Computed values

DFT-PBEsol gives orthorhombic ordered Cd₀.₂₅Mg₀.₇₅Te in Pmm2, #25 an electron band mass of 0.15 mₑ.

DFT-HSE06 predicts that orthorhombic Mg₄Sn₃ in Immm, #71 (at 1.5 gigapascals) has a density of states N(E) averaged over approximately EF ± 0.2 eV of 0.312 states/eV per atom.

optPBE-vdW gives Hf4Fe3Co in Pmmm a magnetization M of 0.12 Bohr magnetons per atom.

MACE-MPA-0 (machine-learned potential) predicts that tetragonal Al₃Ir₂Mn in P4/mmm, #123 ((110) in-plane biaxial strain of -1.2%) has a cell volume per atom of 13.0 Å³/atom.

SevenNet-0 (machine-learned potential) predicts that orthorhombic CNNbZr in Pmma, #51 ((001) biaxial strain, ε∥ = +1%, ε⊥ = 0) has a strain energy per atom of 4.503 meV per atom and a mean in-plane stress (negative in compression) of 5.947 GPa.

optB88-vdW gives Ag3MnF7 in Cm a magnetization M of 0.27 Bohr magnetons per atom.

evGW@r²SCAN gives rhombohedral GeIn₄O₁₄Si₃ in R3̄m, #166 a threshold energy for strong absorption (10 per micrometer) of 5.933 eV, a reflectivity at 589 nm of 8.955 %, a real part of the complex refractive index at 589 nm of 1.854, a k (589 nm) of 0.000, a real part of the complex refractive index at 193 nm of 2.111 and a k (193 nm) of 0.234.

DFT-PBEsol gives Au3Ni5 in I-4m2 (spins ferromagnetic) a density of states N(E) averaged over approximately EF ± 0.4 eV of 1.469 states/eV per atom, a spin polarization ratio near the Fermi energy of -50.60 % and a maximum local spin moment of 0.528 μB.